Simulation summary

Compound & Space group & Theory & Remark & Total magnetic moment per atom [Bohr magnetons per atom] \\
\hline
Li$_{2}$Ag$_{2}$SiTe$_{4}$ & I-42m, No. 121 & DFT-r2SCAN & - & 0.00 \\
Ba$_{3}$WO$_{6}$ (tribarium tungstate) & C2/m, No. 12 & PBE0 & - & 0.00 \\
CaRh$_{3}$Si$_{2}$ & P6/mmm, No. 191 & DFT-r2SCAN & - & 0.00 \\
FeScNb$_{2}$O$_{8}$ & P2/c, No. 13 & r2SCAN+U & - & 0.00 \\
BaAlGeH & P3m1, No. 156 & DFT-HSE06 & - & 0.00 \\
K$_{2}$NiCl$_{6}$ & P4/mmm, No. 123 & r2SCAN+rVV10 & - & 0.00 \\
Y2CdO4 & Fd-3m & r2SCAN+U & - & 0.00 \\
Mg$_{3}$SnP$_{2}$Te$_{2}$ & P-4m2, No. 115 & DFT-r2SCAN & - & 0.00 \\
CuNi$_{3}$MnO$_{5}$ & Cm, No. 8 & r2SCAN+U & - & 0.00 \\
Ta$_{2}$WBC & Cmcm, No. 63 & DFT-r2SCAN & - & 0.00 \\
Hg$_{2}$B$_{2}$O$_{5}$ & P2$_{1}$/m, No. 11 & r2SCAN+rVV10 & - & 0.00 \\
MnPt$_{3}$Si & P4/nmm, No. 129 & DFT-PBE & - & 0.00 \\
Ba$_{2}$SiS$_{4}$ (barium thiosilicate) & P2$_{1}$/m, No. 11 & DFT-PBE & - & 0.00 \\
Cs$_{2}$AcBr$_{5}$ & Cmcm, No. 63 & r2SCAN+rVV10 & - & 0.00 \\
MnFeAs & Pnma, No. 62 & DFT-r2SCAN & the magnetic order is undecided & 1.33 \\
AcAlCl$_{6}$ & C2, No. 5 & r2SCAN+rVV10 & - & 0.00 \\